Compound  Symmetry  Method  Incompressibility [GPa]
LuBiO₃  R3c, #161  GGA-PBEsol  93